First-principles data

- In2Al3NAs4 (Imm2): vdW-DF-C09 atomic volume 22.3 Å³ per atom
- divanadium trisulfide (R-3c): r²SCAN atomic volume 15.6 Å³ per atom
- Ga2InNSb2 (Cm): HSE06 atomic volume 23.3 Å³ per atom
- Sb6S3Se2Te4 (Cm), at 1.5 GPa: optB88-vdW atomic volume 29.3 Å³ per atom
- HfLi2Br6 (P-31m): r²SCAN+rVV10 atomic volume 26.3 Å³ per atom
- InGaTe2S (Cm): PET-OMAD-S+D3(BJ) (machine-learned potential) atomic volume 26.5 Å³ per atom
- Al3GaBAs5 (R3m), -1.5% biaxial strain in the (0001) plane: PET-OMat-S (machine-learned potential) atomic volume 21.2 Å³ per atom
- In2Al4N3As3 (P3m1): LDA atomic volume 17.4 Å³ per atom